First-principles data

[DD-r2SCAN + one-dimensional multiphonon theory with HSE06 coupling] low quartz (silica), point defect Be_Si, μ_tot(q = +1) = 1 μB, μ_tot(q = 0) = 0 μB (remark: the same atoms are lower as another defect; the spin is unsure; from an extrapolated curve; such values missed their lab check badly, and real capture can be far faster): direct multiphonon capture cross-section at 300 K (hole capture at charge 0) = 5.5e-16 cm²
[DD-r2SCAN + one-dimensional multiphonon theory with HSE06 coupling] 4H-silicon carbide, point defect Mo_i, μ_tot(q = +3) = 3 μB, μ_tot(q = +2) = 2 μB (remark: the spin is unsure; the repulsion is overstated; such values missed their lab check badly, and real capture can be far faster): direct multiphonon capture cross-section at 300 K (hole capture at charge +2) = 1.3e-20 cm²